First-principles data

DFT (r2SCAN) gives a self-trapped hole polaron in AsF$_{6}$In in R-3 a self-trapping energy E$_{ST}$ of 1.58 eV, an energy level above the valence band maximum of 3.36 eV, a distortion energy E$_{dist}$ of 1.78 eV and a barrier height for site-to-site hopping of 0.45 eV.
DFT (r2SCAN) gives an ordered Cu$_{2}$Cd$_{0.5}$Zn$_{0.5}$SnS$_{4}$(102) slab in P-42m (top layer S, then Cu$_{2}$ZnSnS$_{2}$) an E$_{vac}$ − E$_{F}$ of 5.48 eV.
r2SCAN+rVV10 with HSE06 band edges predicts that N at the S position (N$_{\mathrm{S}}$) in ordered MgTe$_{0.25}$Se$_{0.5}$S$_{0.25}$ in P-4m2 (remark: further charges may be stable) has an emission FWHM at room temperature for electron capture in charge state 0 of 0.47 eV.
DFT (r2SCAN) predicts that an orthorhombic indium vanadate(010) slab (top layer half a plane of In, then 2 O) has an outward shift δz of outer In atoms with respect to mid-slab of -1.50 Å.
r2SCAN+U predicts that the (11-1) surface of ZnNiP4O12 in C2/c (ending in half a plane of O over Zn (out of ZnO), O, PO, O, O, O, PO, P (out of PO) and O and, on the other side, ending in O (out of PO) over P, O, O (out of ZnO), half a plane of O and 2 O) has an average surface formation energy of 0.68 J/m^2, a height of occupied surface states above the valence-band maximum (VBM) of 1.25 eV, a depth of empty surface states below the conduction band minimum of 1.02 eV and a mean tensile surface stress τ (in-plane average) of 0.9 N/m.
hybrid DFT (HSE06) gives Cl at the S position (Cl$_{\mathrm{S}}$) in 1T-tin disulfide (remark: further charges may be stable) a (0/+) defect level above the top of the valence band of 2.35 eV and a (0/+) defect level below the bottom of the conduction band of 0.05 eV.
r2SCAN with HSE06 band edges predicts that Sb on Ge's site in Cu2HgGeSeS3 in Cm has a number of unpaired electrons in the +1 charge state of 0.00 and a number of unpaired electrons in the 0 charge state of 1.
DFT (r2SCAN) predicts that Li interstitial migration in strontium titanate in I4/mcm (tetragonal, q=+1) has a migration barrier for 3D diffusion of 0.72 eV.
r2SCAN with HSE06 band edges predicts that Li at the Zr position (Li$_{\mathrm{Zr}}$) in zirconia in Pca2$_{1}$ (remark: further charges may be stable) has a number of unpaired electrons in the +1 charge state of 0.00, a number of unpaired electrons in the 0 charge state of 1, a number of unpaired electrons in the -1 charge state of 0.00 and a number of unpaired electrons in the -3 charge state of 0.00.
DFT (r2SCAN) gives the (213) surface of TbPS4 in I41/acd (ending in S (out of PS) over 2 S (out of Tb2S2), S, 2 S, 2 Tb (out of Tb2S2), P (out of PS) and P3S3) (remark: 4f levels left out) a height of occupied surface states above the valence-band maximum (VBM) of 0.18 eV and a direction-averaged surface stress (tensile positive) of 0.0 N/m.
r2SCAN+rVV10 gives a CaSn$_{4}$Te$_{5}$(110) slab in I4/mmm (top layer CaSn$_{4}$Te$_{5}$, then CaSn$_{4}$Te$_{5}$, from the bulk band edges) a valence band maximum below the vacuum level of 3.94 eV.
DFT (r2SCAN) predicts that vacancy-assisted diffusion of substitutional Hf on Ga sites in gallium oxide (β-phase, q=-2) (remark: r2SCAN's barrier changed by -0.35 eV from the smaller supercell to the larger, so it may not be converged in the cell's size; this method missed its lab check) has a barrier height for migration in the [0 1 0] direction of 2.43 eV.